{"formula": "rhombohedral Sr6CaHfB6O18", "sg": "R-3, no. 148", "xc": "DFT (r2SCAN)", "G-modulus [GPa]": 42.9, "E [GPa]": 107, "negative ratio of transverse to axial strain": 0.24, "ρ [g/cm^3]": 4.48, "hydrostatic bulk modulus [GPa]": 68.3, "universal anisotropy index (5G_V/G_R + K_V/K_R − 6)": 0.30}